Relaxed structures from a DFT study of these cases:
- a regular Si-Si bond with added O near the interface of SiO2 on Si(001)
- a regular Si-Si bond near the interface of SiO2 on Si(001)

They can include metastable forms and reference structures, such as a clean host or a free molecule. Learned potentials proposed many of the starting structures, and made any amorphous part.

A periodic cell (H6O87Si166), relaxed in HSE06:
259
Lattice="12.1738 0 0 0 12.1738 0 -0.3008 0.1299 29.8115" pbc="T T T"
O 1.072 8.351 0.026
Si 9.338 11.271 0.144
O 3.823 1.399 0.236
O 5.869 6.055 0.249
Si 2.543 8.988 0.441
O 10.38 10.084 0.461
Si 2.27 0.947 0.555
Si 11.817 7.698 0.567
Si 5.304 1.939 0.703
Si 4.375 5.536 0.733
Si 7.098 10.569 0.654
Si 11.87 3.906 0.796
Si 7.308 6.524 0.91
Si 9.527 3.283 0.992
O 9.862 0.271 1.108
Si 2.332 11.006 1.708
Si 6.104 0.089 1.945
Si 3.485 7.354 1.902
Si 10.9 9.409 1.881
Si 1.092 2.423 1.983
Si 12.057 5.896 1.986
Si 7.157 8.601 1.981
Si 4.779 3.707 2.123
Si 8.332 4.888 2.209
Si 9.644 1.381 2.29
Si 0.496 10.406 3.157
Si 4.168 11.567 3.177
Si 1.712 6.649 3.297
Si 5.299 8.001 3.306
Si 9.037 9.07 3.331
Si 2.884 3.115 3.36
Si 10.223 5.554 3.427
Si 7.779 0.671 3.481
Si 11.573 1.768 3.492
Si 6.563 4.219 3.532
Si 3.522 1.203 4.605
Si 1.091 8.556 4.569
Si 10.868 3.674 4.719
Si 2.334 4.913 4.743
Si 5.96 6.165 4.699
Si 4.726 9.805 4.668
Si 8.431 10.932 4.684
Si 12.108 12.082 4.742
Si 9.63 7.341 4.791
Si 7.162 2.426 4.871
Si 1.755 0.585 6.045
Si 11.497 7.972 6.047
Si 2.899 9.152 5.997
Si 6.581 10.351 6.033
Si 5.29 1.798 6.084
Si 9.048 3.062 6.1
Si 0.503 4.295 6.076
Si 4.163 5.521 6.074
Si 7.781 6.725 6.089
Si 10.241 11.541 6.064
Si 9.654 1.216 7.412
Si 1.123 2.439 7.386
Si 4.748 3.665 7.409
Si 8.411 4.891 7.433
Si 12.079 6.13 7.408
Si 3.535 7.349 7.402
Si 7.182 8.546 7.433
Si 10.854 9.749 7.444
Si 2.333 10.951 7.411
Si 5.964 12.163 7.416
Si 7.807 0.625 8.747
Si 11.475 1.844 8.758
Si 2.932 3.062 8.76
Si 6.579 4.261 8.771
Si 10.251 5.512 8.763
Si 1.726 6.717 8.767
Si 5.363 7.925 8.783
Si 9.019 9.133 8.79
Si 0.506 10.383 8.78
Si 4.15 11.548 8.774
Si -0.094 0.044 10.131
Si 3.545 1.23 10.103
Si 7.216 2.447 10.12
Si 10.879 3.682 10.114
Si 2.349 4.887 10.122
Si 5.966 6.08 10.141
Si 9.616 7.293 10.147
Si 1.1 8.538 10.108
Si 4.763 9.745 10.137
Si 8.417 10.986 10.113
Si 5.377 1.832 11.449
Si 1.729 0.649 11.489
Si 9.044 3.092 11.469
Si 0.547 4.263 11.479
Si 4.149 5.481 11.523
Si 7.794 6.665 11.513
Si 11.458 7.915 11.465
Si 2.926 9.122 11.455
Si 6.593 10.382 11.468
Si 10.24 11.613 11.464
Si 9.664 1.287 12.82
Si 4.792 3.625 12.846
Si -0.05 6.092 12.809
Si 7.172 8.536 12.789
Si 10.815 9.755 12.773
Si 2.314 10.949 12.771
Si 5.982 12.21 12.827
Si 1.174 2.471 12.894
Si 8.426 4.851 12.919
Si 3.515 7.332 12.857
Si 8.973 9.185 14.118
Si 0.484 10.312 14.091
Si 4.127 11.541 14.123
Si 7.814 0.736 14.154
Si 11.483 1.885 14.205
Si 10.339 5.502 14.177
Si 1.722 6.683 14.246
Si 5.359 7.964 14.163
Si 3.041 2.999 14.282
Si 6.559 4.212 14.277
Si 9.705 7.389 15.429
Si 8.361 11.057 15.427
Si -0.113 12.14 15.419
Si 5.964 6.151 15.489
Si 4.759 9.774 15.536
Si 3.585 1.087 15.617
Si 10.918 3.702 15.614
Si 2.502 4.883 15.589
Si 1.041 8.532 15.554
Si 7.133 2.377 15.736
Si 7.933 6.574 16.648
Si 10.27 11.417 16.721
Si 1.774 0.089 16.794
Si 2.823 9.341 16.811
Si 6.428 10.918 16.754
Si 8.884 3.538 16.852
Si 0.681 4.308 16.902
Si 11.242 8.443 16.876
Si 5.528 1.031 16.991
Si 4.294 5.563 17.015
O 8.285 5.044 17.11
O 10.722 9.935 17.244
O 2.315 10.808 17.308
O 0.402 5.767 17.567
H 4.78 4.334 17.708
H 10.024 0.12 17.895
O 7.832 7.606 17.908
O 3.068 8.41 18.149
O 6.872 10.145 18.143
O 1.283 0.76 18.19
O 1.056 3.339 18.161
O 9.249 3.067 18.376
O 11.34 7.818 18.381
Si 4.139 7.294 18.655
Si 11.714 6.318 18.812
Si 7.02 8.673 18.8
O 10.385 5.43 18.948
Si 1.601 2.092 19.024
O 5.531 8.071 18.956
Si 4.614 1.337 19.206
O 3.211 2.193 19.226
Si 9.671 4.115 19.545
O 4.315 12.028 19.826
O 0.424 6.287 20.142
O 3.711 6.728 20.141
O 5.65 2.109 20.185
O 7.831 8.846 20.181
O 8.375 4.611 20.337
O 0.797 1.98 20.422
O 10.742 3.383 20.466
O 6.064 5.741 20.748
H 2.129 11.05 20.671
H 2.389 8.018 21.034
O 8.033 1.486 21.099
O 8.724 11.164 21.145
Si 3.475 11.419 21.098
O 10.617 0.867 21.165
Si 11.555 2.197 21.165
Si 7.276 4.937 21.444
Si 4.717 6.37 21.384
Si 6.578 2.045 21.506
Si 8.134 9.707 21.515
Si 0.552 6.951 21.604
O 1.651 8.127 21.638
Si 9.133 0.451 21.675
O 4.226 10.121 21.703
O 11.302 7.576 22.011
O 6.738 3.548 22.077
O 3.402 0.385 22.248
O 5.071 7.713 22.196
O 4.058 5.254 22.341
O 6.744 9.815 22.318
O 9.223 9.026 22.468
O 0.907 5.729 22.601
O 7.835 5.873 22.636
Si 5.254 9.268 22.594
O 5.905 1.114 22.656
O 11.832 2.691 22.678
O 10.032 4.611 23.112
Si 4.39 1.171 23.247
O 3.949 2.717 23.227
Si 10.405 8.214 23.174
O 9.061 0.55 23.292
Si 3.93 4.269 23.617
Si 11.055 3.565 23.792
Si 8.973 5.648 23.76
Si 1.143 5.365 24.145
O 9.725 7.041 24.075
O 11.35 9.127 24.128
O 5.004 9.439 24.191
O 2.51 4.55 24.317
O 11.362 0.314 24.435
Si 9.907 0.995 24.587
O 4.316 0.487 24.721
O 10.149 2.586 24.698
O -0.048 4.396 24.671
O 5.087 4.561 24.716
O 1.769 12.063 24.946
O 1.211 6.729 24.989
O 8.325 5.008 25.084
O 4.848 7.093 25.196
Si 5.473 8.557 25.469
O 7.098 8.581 25.601
Si 0.286 12.208 25.57
Si 11.242 9.417 25.725
Si 3.139 0.146 25.781
O 9.173 0.535 25.928
Si 5.021 5.657 25.907
O 9.644 9.538 25.93
O -0.17 10.774 26.204
Si 1.164 7.418 26.445
O 2.302 8.562 26.538
Si 8.163 9.367 26.54
O 0.366 1.338 26.565
Si 7.873 5.13 26.623
O 11.904 8.18 26.555
O 6.402 5.797 26.725
O 2.956 1.429 26.758
O 7.538 10.84 26.785
O 3.321 11.047 26.754
O 3.786 5.27 26.862
O 4.86 9.048 26.887
Si 8.328 12.195 27.184
O 7.606 3.682 27.278
O 9.036 6.038 27.313
Si 3.364 9.524 27.282
Si 1.594 1.96 27.465
O 1.427 6.231 27.534
O 1.78 3.582 27.602
O 7.3 1.147 27.694
Si 2.508 5.035 27.818
O 8.404 8.567 27.919
Si 7.316 2.59 28.425
Si 9.093 7.202 28.447
O 9.306 11.831 28.415
O 1.291 1.259 28.895
O 3.096 9.419 28.878
O 10.557 7.469 29.084
O 5.904 2.639 29.247
H -0.228 4.236 29.185
H 6.019 10.482 29.218
O 3.084 5.179 29.327
O 8.548 2.784 29.442
O 8.116 6.636 29.565

A periodic cell (H6O87Si166, charge -2), relaxed in HSE06:
259
Lattice="12.1738 0 0 0 12.1738 0 -0.3008 0.1299 29.8115" pbc="T T T"
O 1.142 8.423 -0.001
O 3.818 1.439 0.241
Si 9.383 11.361 0.177
O 9.215 6.361 0.367
Si 11.894 7.742 0.51
Si 2.598 9.024 0.484
O 10.389 10.133 0.453
Si 2.28 0.96 0.592
Si 4.259 5.517 0.681
Si 7.125 10.714 0.659
Si 5.286 1.99 0.753
Si 11.906 3.917 0.763
Si 9.532 3.306 0.917
O 9.944 0.324 1.159
Si 6.564 6.495 1.37
Si 8.551 5.314 1.579
Si 2.369 11.035 1.748
Si 12.091 5.931 1.94
Si 3.498 7.362 1.905
Si 7.142 8.712 1.888
Si 10.915 9.418 1.851
Si 6.108 0.164 1.991
Si 1.123 2.473 1.989
Si 4.854 3.798 2.142
Si 9.643 1.465 2.304
Si 0.497 10.43 3.15
Si 5.353 7.966 3.241
Si 4.195 11.588 3.216
Si 2.938 3.159 3.346
Si 6.809 4.34 3.319
Si 10.175 5.597 3.284
Si 1.716 6.688 3.279
Si 9.019 9.101 3.268
Si 7.79 0.734 3.51
Si 11.582 1.837 3.49
Si 3.538 1.24 4.603
Si 5.999 6.135 4.618
Si 1.091 8.583 4.565
Si 10.827 3.752 4.659
Si 2.349 4.95 4.728
Si 9.604 7.353 4.72
Si 4.734 9.786 4.66
Si 8.429 10.955 4.655
Si 12.1 12.124 4.721
Si 7.143 2.545 4.805
Si 1.754 0.616 6.024
Si 0.483 4.342 6.025
Si 4.204 5.55 6.037
Si 11.469 7.99 6.001
Si 2.9 9.185 5.994
Si 6.577 10.378 6.014
Si 10.232 11.571 6.043
Si 5.317 1.843 6.055
Si 9.033 3.099 6.063
Si 7.765 6.745 6.05
Si 1.105 2.478 7.348
Si 9.647 1.257 7.38
Si 4.743 3.693 7.383
Si 8.415 4.926 7.403
Si 12.073 6.164 7.379
Si 3.542 7.366 7.371
Si 7.186 8.569 7.401
Si 10.847 9.77 7.414
Si 2.324 10.977 7.395
Si 5.971 12.196 7.384
Si 7.805 0.658 8.725
Si 11.468 1.871 8.733
Si 2.924 3.087 8.727
Si 6.58 4.289 8.742
Si 10.251 5.536 8.741
Si 1.728 6.744 8.736
Si 4.152 11.577 8.745
Si 5.366 7.95 8.754
Si 9.014 9.159 8.767
Si 0.496 10.406 8.76
Si 12.069 0.069 10.112
Si 3.536 1.254 10.079
Si 7.212 2.477 10.102
Si 10.876 3.707 10.097
Si 2.343 4.909 10.096
Si 5.965 6.104 10.118
Si 9.616 7.317 10.126
Si 1.097 8.558 10.086
Si 4.76 9.77 10.111
Si 8.414 11.015 10.092
Si 5.37 1.855 11.429
Si 11.456 7.934 11.449
Si 2.925 9.141 11.434
Si 6.587 10.407 11.448
Si 1.724 0.666 11.47
Si 9.041 3.115 11.455
Si 0.547 4.282 11.462
Si 4.146 5.499 11.502
Si 7.793 6.685 11.495
Si 10.234 11.639 11.451
Si 5.974 0.06 12.814
Si 9.658 1.31 12.812
Si 4.785 3.643 12.834
Si -0.053 6.108 12.796
Si 3.51 7.348 12.838
Si 7.167 8.556 12.77
Si 10.813 9.775 12.757
Si 2.309 10.966 12.754
Si 1.168 2.488 12.881
Si 8.425 4.871 12.909
Si 7.807 0.756 14.149
Si 5.354 7.978 14.146
Si 8.97 9.202 14.099
Si 0.483 10.324 14.08
Si 4.118 11.556 14.112
Si 11.479 1.903 14.201
Si 10.34 5.513 14.172
Si 1.718 6.697 14.236
Si 3.034 3.012 14.275
Si 6.556 4.225 14.268
Si 9.702 7.406 15.413
Si 8.355 11.069 15.414
Si -0.117 12.15 15.41
Si 5.959 6.166 15.476
Si 1.04 8.544 15.549
Si 4.75 9.783 15.524
Si 3.571 1.097 15.616
Si 10.914 3.715 15.624
Si 2.491 4.896 15.587
Si 7.13 2.394 15.742
Si 7.93 6.59 16.629
Si 6.421 10.925 16.739
Si 10.264 11.427 16.706
Si 1.761 0.091 16.796
Si 2.822 9.346 16.813
Si 8.879 3.56 16.869
Si 0.682 4.312 16.917
Si 11.236 8.456 16.864
Si 5.518 1.03 16.985
Si 4.293 5.572 17.008
O 8.286 5.07 17.121
O 10.717 9.948 17.244
O 2.313 10.813 17.318
O 0.403 5.757 17.613
H 4.779 4.347 17.709
H 10.018 0.129 17.883
O 7.828 7.627 17.887
O 6.857 10.157 18.14
O 1.255 0.749 18.2
O 1.071 3.331 18.169
O 3.075 8.415 18.158
O 9.232 3.106 18.408
O 11.335 7.831 18.372
Si 4.144 7.292 18.659
Si 11.706 6.341 18.833
Si 7.017 8.684 18.785
Si 1.592 2.076 19.034
O 10.372 5.462 18.994
O 5.535 8.07 18.966
Si 4.609 1.294 19.207
O 3.202 2.146 19.243
Si 9.672 4.138 19.582
O 4.33 11.983 19.846
O 5.638 2.082 20.183
O 0.406 6.339 20.169
O 3.738 6.719 20.155
O 7.833 8.847 20.164
O 0.792 1.983 20.439
O 8.403 4.623 20.424
O 10.757 3.398 20.485
H 2.159 10.967 20.675
O 6.087 5.725 20.808
O 10.611 0.868 21.145
O 8.012 1.43 21.079
H 2.433 7.932 21.077
Si 3.484 11.389 21.123
Si 11.549 2.197 21.183
O 8.777 11.125 21.161
Si 4.732 6.366 21.412
Si 6.564 1.995 21.503
Si 7.279 4.903 21.521
Si 8.142 9.682 21.51
Si 9.139 0.431 21.67
Si 0.566 6.936 21.655
O 1.72 8.059 21.71
O 4.234 10.14 21.825
O 6.736 3.49 22.091
O 11.36 7.618 22.105
O 3.355 0.403 22.219
O 5.082 7.715 22.215
O 6.755 9.822 22.306
O 4.059 5.259 22.371
O 9.191 8.938 22.455
O 5.883 1.051 22.638
O 0.872 5.66 22.599
O 11.798 2.65 22.713
Si 5.29 9.256 22.657
O 7.794 5.796 22.764
Si 4.367 1.145 23.231
O 3.987 2.705 23.204
O 9.981 4.533 23.205
Si 10.378 8.201 23.229
O 9.06 0.558 23.279
Si 3.938 4.246 23.632
Si 11.035 3.501 23.861
Si 8.962 5.603 23.867
Si 1.142 5.31 24.146
O 9.735 6.997 24.103
O 11.196 9.18 24.22
O 2.493 4.466 24.297
O 5.133 9.375 24.265
O 11.321 0.213 24.47
Si 9.877 0.915 24.622
O 4.264 0.444 24.689
O -0.057 4.361 24.699
O 5.079 4.531 24.741
O 10.164 2.5 24.781
O 1.284 6.694 24.946
O 1.722 11.969 24.957
O 8.391 5.039 25.249
O 4.864 7.042 25.269
Si 5.538 8.481 25.566
Si 0.249 12.122 25.61
O 7.152 8.45 25.779
Si 11.207 9.345 25.843
Si 3.107 12.248 25.767
O 9.071 0.38 25.89
Si 5.012 5.594 25.971
O 9.656 9.321 26.253
O -0.216 10.717 26.288
Si 1.228 7.354 26.425
O -0.192 8.104 26.512
O 0.334 1.257 26.584
O 2.378 8.473 26.583
O 2.922 1.347 26.746
O 3.344 10.969 26.703
Si 7.854 5.062 26.775
O 6.378 5.716 26.803
Si 8.164 9.17 26.84
O 3.76 5.179 26.884
O 4.91 9.012 26.953
O 7.589 10.676 27.019
Si 8.326 12.102 27.246
O 7.559 3.563 27.267
Si 3.407 9.48 27.324
Si 1.569 1.878 27.478
O 1.735 3.497 27.539
O 1.399 6.136 27.478
O 8.947 5.883 27.637
O 7.259 1.044 27.694
Si 2.454 4.939 27.813
O 8.288 8.316 28.21
Si 7.306 2.485 28.444
O 9.388 11.918 28.439
Si 9.224 7.07 28.74
O 1.294 1.2 28.914
O 10.754 7.602 28.916
O 3.147 9.462 28.909
H -0.135 4.247 29.167
H 6.046 10.66 29.219
O 5.909 2.59 29.263
O 2.928 5.065 29.34
O 8.585 2.664 29.4
O 5.368 6.222 29.797

A periodic cell (H6O87Si166, charge -1, net moment 1 μB), relaxed in HSE06:
259
Lattice="12.1738 0 0 0 12.1738 0 -0.3008 0.1299 29.8115" pbc="T T T"
O 1.069 8.346 0.021
O 3.822 1.399 0.231
O 5.867 6.052 0.248
Si 9.337 11.268 0.156
Si 2.538 8.984 0.451
O 10.379 10.08 0.468
Si 2.27 0.945 0.567
Si 11.816 7.695 0.577
Si 5.3 1.937 0.711
Si 4.375 5.536 0.745
Si 7.097 10.569 0.665
Si 11.87 3.901 0.805
Si 7.304 6.52 0.919
Si 9.525 3.282 0.997
O 9.867 0.276 1.104
Si 2.33 11.004 1.715
Si 3.484 7.353 1.911
Si 10.9 9.405 1.891
Si 6.102 0.089 1.955
Si 1.095 2.421 1.994
Si 12.058 5.892 1.992
Si 7.156 8.599 1.986
Si 4.78 3.706 2.13
Si 8.333 4.886 2.218
Si 9.644 1.382 2.294
Si 0.494 10.404 3.164
Si 4.166 11.565 3.184
Si 1.709 6.647 3.302
Si 5.299 7.999 3.312
Si 9.036 9.068 3.337
Si 2.886 3.111 3.368
Si 10.224 5.551 3.434
Si 7.782 0.67 3.486
Si 11.572 1.768 3.499
Si 6.563 4.219 3.541
Si 3.523 1.201 4.613
Si 1.091 8.554 4.575
Si 10.871 3.672 4.727
Si 5.961 6.165 4.708
Si 4.728 9.803 4.677
Si 8.43 10.931 4.691
Si 12.109 12.081 4.749
Si 2.336 4.912 4.75
Si 9.63 7.339 4.798
Si 7.165 2.424 4.88
Si 2.901 9.148 6.006
Si 6.583 10.347 6.043
Si 1.756 0.584 6.053
Si 5.293 1.794 6.093
Si 9.051 3.06 6.109
Si 0.506 4.293 6.087
Si 4.165 5.518 6.082
Si 7.783 6.721 6.099
Si 11.499 7.97 6.054
Si 10.242 11.539 6.072
Si 9.656 1.214 7.419
Si 1.128 2.437 7.395
Si 4.752 3.663 7.413
Si 8.416 4.889 7.441
Si 12.083 6.13 7.414
Si 3.54 7.347 7.408
Si 7.185 8.544 7.44
Si 2.337 10.95 7.414
Si 5.97 12.16 7.424
Si 10.858 9.746 7.452
Si 7.812 0.622 8.757
Si 11.478 1.842 8.766
Si 2.938 3.059 8.767
Si 6.583 4.258 8.777
Si 10.257 5.508 8.771
Si 1.73 6.716 8.773
Si 5.368 7.92 8.789
Si 9.022 9.129 8.798
Si 0.512 10.38 8.786
Si 4.153 11.546 8.78
Si 3.551 1.227 10.114
Si 7.221 2.445 10.13
Si 10.885 3.681 10.123
Si 2.355 4.885 10.13
Si 1.105 8.536 10.117
Si 4.769 9.742 10.145
Si 8.424 10.983 10.122
Si -0.087 12.215 10.139
Si 5.972 6.077 10.151
Si 9.622 7.289 10.155
Si 1.737 0.646 11.497
Si 5.384 1.828 11.459
Si 9.051 3.088 11.476
Si 0.554 4.259 11.486
Si 4.155 5.477 11.532
Si 7.8 6.659 11.521
Si 11.464 7.91 11.472
Si 2.933 9.118 11.464
Si 6.598 10.378 11.476
Si 10.248 11.609 11.471
Si 9.673 1.284 12.826
Si -0.042 6.089 12.816
Si 7.178 8.531 12.795
Si 10.823 9.75 12.781
Si 2.321 10.947 12.779
Si 5.992 12.207 12.834
Si 1.182 2.468 12.902
Si 4.798 3.622 12.851
Si 8.436 4.848 12.928
Si 3.524 7.327 12.865
Si 8.98 9.18 14.127
Si 0.492 10.307 14.101
Si 4.136 11.538 14.131
Si 7.825 0.731 14.164
Si 11.492 1.879 14.215
Si 10.349 5.499 14.188
Si 5.367 7.96 14.173
Si 3.049 2.993 14.292
Si 6.566 4.207 14.284
Si 1.729 6.679 14.256
Si 9.714 7.386 15.44
Si 8.37 11.052 15.437
Si -0.105 12.134 15.43
Si 5.975 6.146 15.497
Si 4.767 9.77 15.546
Si 3.592 1.084 15.627
Si 10.926 3.697 15.619
Si 2.51 4.878 15.597
Si 1.05 8.528 15.563
Si 7.144 2.373 15.743
Si 7.942 6.567 16.657
Si 10.278 11.412 16.729
Si 1.782 0.082 16.801
Si 2.831 9.34 16.819
Si 6.436 10.914 16.761
Si 8.894 3.535 16.856
Si 0.689 4.301 16.906
Si 11.251 8.443 16.884
Si 5.539 1.026 16.996
Si 4.304 5.558 17.022
O 8.297 5.041 17.135
O 10.733 9.933 17.267
O 2.323 10.804 17.33
O 0.408 5.757 17.581
H 4.792 4.341 17.735
H 10.03 0.114 17.904
O 7.837 7.597 17.922
O 1.29 0.754 18.201
O 1.062 3.336 18.174
O 3.075 8.41 18.162
O 6.879 10.14 18.155
O 9.263 3.063 18.384
O 11.352 7.815 18.392
Si 4.145 7.29 18.657
Si 11.723 6.316 18.82
Si 7.025 8.667 18.805
Si 1.607 2.087 19.03
O 10.392 5.433 18.973
O 5.537 8.066 18.975
Si 4.622 1.335 19.206
O 3.216 2.188 19.243
Si 9.677 4.113 19.55
O 4.327 12.027 19.837
O 3.715 6.723 20.148
O 5.653 2.108 20.195
O 0.435 6.287 20.151
O 7.837 8.839 20.191
O 8.379 4.603 20.346
O 0.8 1.976 20.43
O 10.742 3.379 20.481
H 2.136 11.049 20.675
O 6.068 5.735 20.758
H 2.392 8.011 21.036
O 8.037 1.482 21.11
Si 3.483 11.418 21.102
O 10.622 0.863 21.177
Si 11.559 2.194 21.171
O 8.728 11.16 21.154
Si 4.72 6.367 21.388
Si 6.581 2.042 21.514
Si 7.281 4.932 21.451
Si 8.137 9.702 21.521
Si 0.558 6.947 21.612
Si 9.137 0.447 21.683
O 1.665 8.117 21.655
O 4.23 10.119 21.71
O 11.31 7.579 22.018
O 6.743 3.544 22.088
O 5.075 7.709 22.204
O 3.405 0.379 22.258
O 4.06 5.251 22.348
O 6.748 9.811 22.326
O 9.227 9.023 22.477
O 0.903 5.724 22.611
O 7.842 5.869 22.642
Si 5.257 9.264 22.599
O 5.908 1.112 22.666
O 11.838 2.686 22.686
O 10.037 4.607 23.122
O 3.952 2.714 23.235
Si 10.41 8.213 23.181
O 9.064 0.543 23.301
Si 4.393 1.167 23.255
Si 3.933 4.266 23.624
Si 11.059 3.559 23.8
Si 8.978 5.644 23.767
O 9.731 7.037 24.081
O 11.353 9.125 24.136
Si 1.144 5.36 24.154
O 5.006 9.437 24.195
O 2.512 4.547 24.323
O 11.367 0.31 24.441
Si 9.911 0.989 24.595
O 4.318 0.484 24.729
O 10.151 2.58 24.704
O -0.045 4.389 24.681
O 5.089 4.559 24.722
O 1.21 6.725 24.997
O 1.772 12.058 24.952
O 8.327 5.006 25.09
O 4.848 7.092 25.198
Si 5.474 8.555 25.474
O 7.099 8.579 25.603
Si 0.289 12.206 25.578
Si 11.243 9.415 25.734
Si 3.142 0.142 25.789
O 9.179 0.528 25.936
Si 5.021 5.657 25.912
O 9.645 9.535 25.935
O -0.169 10.772 26.211
Si 1.166 7.415 26.453
O 2.305 8.558 26.54
Si 8.164 9.364 26.546
O 0.37 1.337 26.569
Si 7.873 5.128 26.631
O -0.268 8.178 26.561
O 6.404 5.8 26.727
O 2.958 1.426 26.763
O 7.539 10.838 26.783
O 3.322 11.041 26.758
O 3.785 5.27 26.864
O 4.861 9.044 26.891
Si 8.329 12.191 27.192
O 7.599 3.68 27.278
O 9.037 6.037 27.316
Si 3.365 9.518 27.293
Si 1.598 1.957 27.476
O 1.427 6.226 27.538
O 1.785 3.579 27.604
O 7.301 1.147 27.691
Si 2.51 5.032 27.828
O 8.402 8.563 27.922
Si 7.313 2.588 28.431
O 9.303 11.821 28.421
Si 9.091 7.199 28.457
O 1.291 1.254 28.9
O 3.094 9.413 28.884
O 10.554 7.468 29.088
O 5.899 2.632 29.245
H -0.23 4.228 29.192
H 6.026 10.489 29.222
O 3.087 5.178 29.332
O 8.546 2.786 29.44
O 8.105 6.629 29.561
